DFT results

- F at the Σ11 (113)[1-10] symmetric tilt grain boundary in fcc Al, substituting for Al, 7.56 solute atoms per nm²: PBEsol + Landauer transport (remark: the same calculation in r2SCAN missed its lab check on pure metals' clean boundaries; the solute changed the boundary's structure; may not be converged) solute contribution to the specific grain boundary resistance 0.565 fΩ m², Sharvin-corrected specific resistance 0.855 fΩ m², mean electron reflection probability 56.4 %, Landauer conductance per unit cross-sectional area 0.6599 ×10¹⁵ S/m²